amorphous InGaZnO4, O atom (bonded to 1 In, 1 Ga and 1 Zn; 3.69 Å from the defect) at an O vacancy (charge 0; the missing O was bonded to 1 In and 2 Ga; nearest metals Ga at 1.9 Å, In at 2.2 Å, Ga at 3.0 Å, In at 3.0 Å and Zn at 3.5 Å)
functional: r²SCAN
remark: not checked against measurements; a learned potential made the glass; includes a lasting rearrangement of the glass; with the core hole its sign may differ
initial-state O 1s core-level binding energy shift relative to the O average in the defect-free film: -0.15 eV
O 1s binding energy shift in the initial-state approximation, relative to the same atom without the defect: -0.11 eV